Simulation summary

* Ga4O8Pb (No. 12): HSE06 computed bandgap 3.04 eV